Simulation summary

With HSE06@PBE, we obtain for Cs3RbClI3 [R-3m] (-2% biaxial strain in the (10-10) plane) a calculated Eg (direct) of 4.699 eV.

With PET-MAD-S 1.6+D3(BJ) (machine-learned potential), we obtain for a sheet of Mo2SeS3 (-0.8% uniaxial strain along a shortest lattice vector) a strain energy per atom of 0.770 meV per atom and a uniaxial stress (tension positive) of -1.022 N/m.

With GGA-PBE, we obtain for MnCo2Fe3 [P4/mmm] a density of 8.188 g/cc, a nearest-neighbor distance averaged over all atoms of 2.459 Å, an a-axis lattice constant of 2.838 Å, a lattice parameter c of 8.567 Å and a ⟨d⟩ from the Mn site to its 14 NNs of 2.622 Å.

Calculations on WHfO4 [P21] with GGA-PBE (remark: without LO-TO splitting) yield a highest Γ-point phonon frequency of 738 1/cm.

With AM05, we obtain for NbTa3C4 [Pm-3m] (remark: doubtful) a density of states N(E) averaged over approximately EF ± 0.2 eV of 0.328 states/eV per atom.

With GGA-PBEsol, we obtain for Ba2LaNbO6 [C2/m] (-3% biaxial strain in the (001) plane) a strain energy per atom of 16.32 meV per atom and an average of the two in-plane principal stresses (tension taken as positive) of -5.480 GPa.

With HSE06, we obtain for 27R-silicon carbide (+3% uniaxial strain along [0001]) a calculated band gap of 2.78 eV. In experiments on unstrained SiC (phase not stated), the band gap is 3.23 eV (one of several polytypes).

With GGA-PBEsol, we obtain for Al6GaPAs6 [Cm] a cell volume per atom of 22.5 Å³ per atom.

Calculations on HfSiO4 (hafnium silicate) [Fmmm] (+2.4% biaxial strain in the (100) plane, other dimensions held) with LDA (remark: doubtful) yield a hole eff. mass (directional harmonic avg.) of 1.661 mₑ.

Calculations on CuYRb2Cl6 [Fm-3m] with r²SCAN yield a calculated Eg (direct) of 2.962 eV.

Calculations on AlB2N3 [Fmm2] with r2SCAN+rVV10 yield a cell volume per atom of 10.0 Å³ per atom.

With GGA-PBEsol, we obtain for GeSiO4 [P21] (-3% uniaxial strain along [100]) a cell volume per atom of 14.4 Å³ per atom.

With HSEsol, we obtain for AlBO3 [R-3c] (on the lattice of ScBO3) a calculated band gap of 5.58 eV.

With GGA-PBEsol, we obtain for CoIrGeSi [P21] (+2% uniaxial strain along [001]) a cell volume per atom of 12.8 Å³ per atom.

Calculations on ScVBr6 [P-31m] (+2% uniaxial strain along [1-100], other dimensions held) with HSE06 yield a magnetic moment per atom of 0.25 μB/atom.

With optB88-vdW, we obtain for gamma-indium monoselenide [R3m] (remark: doubtful: it includes the strain energy of another functional's geometry) a relative total energy (P63/mmc phase taken as zero) of -1.61 meV per atom.